Compound  Case  Method  Remark  Thermochemical threshold Eth(0 K) [eV]
the gas-phase ion-pair formation e⁻ + NiO(OH) → Ni(OH)⁺ + O⁻ + e⁻  -  PBE0-D3(BJ)//ωB97X-D3(BJ)  not checked against measurements  10.79
electron-induced loss of a singly charged hydrogen cation from gas-phase SbH2(NCO) leaving neutral SbH(NCO) and 2 free electrons  -  PBE0-D3(BJ)//ωB97X-D3(BJ)  not checked against measurements  16.24
gas-phase ion-pair formation e⁻ + SiMe(OEt)3 → SiMe(OEt)2⁺ + OEt⁻ + e⁻  -  B2GP-PLYP-D3(BJ)//ωB97X-D3(BJ)  not checked against measurements  9.29
the gas-phase dissociative electron attachment e⁻ + MoOF3 → MoOF2 + F⁻  -  ωB97M-V//ωB97X-D3(BJ)  not checked against measurements  1.27
gas-phase dissociative ionization e⁻ + AlH(NMe2) → Al(NMe2) + H⁺ + 2 e⁻  -  ωB97M-V//ωB97X-D3(BJ)  not checked against measurements  15.07
the gas-phase dissociative electron attachment e⁻ + BH2(OH2) → BH2⁻ + H2O  -  r²SCAN-D4//ωB97X-D3(BJ)  not checked against measurements; a ground state's spin is unsure; the neutral has a lower form  0.18
InCl2(OH2)⁻ formation by electron attachment to gas-phase InCl3(OH2) with loss of a neutral chlorine atom  -  B2GP-PLYP-D3(BJ)//ωB97X-D3(BJ)  not checked against measurements  0.57
the gas-phase dissociative electron attachment e⁻ + c-C4H6F2 → C4H6F (SMILES F[C]1CCC1) + F⁻  parent molecule: 1,1-difluorocyclobutane  r²SCAN-D4//ωB97X-D3(BJ)  not checked against measurements  1.78
gas-phase dissociative ionization e⁻ + Mo(C4H6)(CO)2 → Mo(CO)2 + 1,3-C4H6⁺ + 2 e⁻  ligand: butadiene  r²SCAN-D4//ωB97X-D3(BJ)  not checked against measurements; a ground state's spin is unsure  11.62
gas-phase dissociative ionization e⁻ + Ni(MeCp)(allyl) → Ni(allyl) + MeCp⁺ + 2 e⁻  -  r²SCAN-D4//ωB97X-D3(BJ)  not checked against measurements; a ground state's spin is unsure  11.98
electron-induced heterolytic cleavage AlF2I → AlF2⁺ + I⁻ in the gas phase  -  r²SCAN-D4//ωB97X-D3(BJ)  not checked against measurements  9.20
the gas-phase dissociative electron attachment e⁻ + FeF2(CO) → FeF(CO) + F⁻  -  PBE0-D3(BJ)//ωB97X-D3(BJ)  not checked against measurements  1.46